Simulation summary

CaGeO3 perovskite (Pnma)
functional: optB86b-vdW
K0: 177 GPa
experiment: bulk modulus 198 GPa (perovskite)